First-principles data

PBEsol (partly with r²SCAN force constants) + T-matrix and Boltzmann transport gives Fe on C's site in 3C-SiC (F-43m) (charge +2, 2 unpaired electrons, Fe relaxed off the site, like an interstitial beside a vacancy, no free-carrier scattering) (remark: the same calculation in r2SCAN missed its lab check on dopants that give free carriers; the defect's scattering is probably a little low; leaves out scattering by the defect's spin or reorientation; may not be converged in the phonon mesh; from a small supercell, whose images affect the defect strongly; rough, as it relaxed to another structure than r2SCAN's; that move may be an artifact of one k-point; rough, as its distortion may be an artifact of one k-point; sensitive to a small gap between the defect's levels) a defect concentration giving ΔκL/κL,0 = −10% at room temperature of 1.8e+18 per cm³ and a defect concentration giving ΔκL/κL,0 = −50% at room temperature of 2.8e+19 per cm³.
HSE06 (partly with r²SCAN force constants) + T-matrix and Boltzmann transport predicts that As on the N site (As(N)) in wurtzite GaN (neutral, averaged over directions) (remark: the same calculation in r2SCAN missed its lab check) has a defect concentration giving ΔκL/κL,0 = −10% at room temperature of 7.2e+18 per cm³ and a defect concentration giving ΔκL/κL,0 = −50% at room temperature of 1.2e+20 per cm³.